First-principles data

compound & symmetry & case & functional & result \\
\hline
monoclinic Sn4S2SeTe & Pm & - & optB88-vdW & bulk modulus 24 GPa \\
tetragonal InGa3Al2P6 & P-4m2 & - & GGA-PBEsol & lattice constant a 3.901 Å; lattice constant c 16.60 Å; density 3.706 g/cm³; mean distance to the nearest neighbour 2.379 Å \\
orthorhombic Si4GeSn3 & Cmm2 & (001) in-plane biaxial strain of -0.8% & rev-vdW-DF2 & density of states within about 0.2 eV of the Fermi level 0.043 states/eV per atom \\
rhombohedral Li4AsF & R-3m & - & PET-MAD-S 1.6 (machine-learned potential) & energy of formation -1.41 eV per atom \\
rhombohedral In3B2As5 & R3m & - & PET-OMat-S (machine-learned potential) & energy of formation 0.19 eV per atom \\
monoclinic In5Al3N8 & C2/m & (010) in-plane biaxial strain of +1% & HSE06@PBE & calculated band gap 2.04 eV \\
orthorhombic Zr2NbCN2 & Immm & constrained to the Ti2NbCN2 lattice & GGA-PBEsol & density of states within about 0.2 eV of the Fermi level 0.283 states/eV per atom \\
cubic Ba2TiSnO6 & Fm-3m & - & PET-OMat-S (machine-learned potential) & lowest optical phonon at the zone centre (negative if imaginary) 117.8 cm⁻¹ \\
T′-Nd2CuO4 & I4/mmm & -3% biaxial strain in the (001) plane & GGA-PBE & strain normal to the (001) plane 1.840 % \\
trigonal InGa2N2As & P3m1 & - & revPBE+D3(BJ) & calculated band gap 0.00 eV \\
trigonal CoPdNi & P3m1 & (11-20) in-plane biaxial strain of -1.5% & MACE-MPA-0 (machine-learned potential) & volume 12.5 Å³ per atom \\
orthorhombic Cd3Se2Te & Immm & - & GGA-PBEsol & volume 24.0 Å³ per atom \\